interstitial O near the interface of amorphous HfO2 on amorphous InGaZn4O7, 2.4 Å into the amorphous HfO2 from interface 1, bonded to 3 Hf + 1 O at charge +2, bonded to 4 Hf at charge -2 by r²SCAN (remark: one site in one model; shallow levels aren't counted; includes a wider rearrangement of the stack; the defect moves or rebonds away from this site) -> stable charge state at the a-InGaZn4O7 VBM 2 e, stable charge state with the Fermi level at the conduction band minimum of a-InGaZn4O7 -2 e
N on O's site near the interface of amorphous Al2O3 on amorphous InGaZn4O7, 6.4 Å into the amorphous InGaZn4O7 from interface 1, at a site bonded to 1 Ga + 1 In + 2 Zn by r²SCAN (remark: one site in one model; shallow levels aren't counted; a nearby site is lower; a lower state of another sort isn't counted; includes a wider rearrangement of the stack; a more oxidized form may be more stable) -> stable charge state at the a-InGaZn4O7 VBM 5 e, stable charge state with the Fermi level at the conduction band minimum of a-InGaZn4O7 -1 e